DFT results

When the surface reaction cyclo[CH(O)CHCHCHCHCH](ads) → cyclo[CCH(O)CHCHCHCH](ads) + H(ads) on Mo(111) is calculated with r2SCAN+rVV10//rev-vdW-DF2 (remark: the same calculation in rev-vdW-DF2 missed its lab check), the activation barrier from the adsorbed reactant is 0.73 eV.
When the reaction RuO(OH)* → RuO2* + H* on Ru(10-15) is calculated with rev-vdW-DF2 (remark: this method missed its lab check), the activation barrier from the adsorbed reactant is 0.78 eV.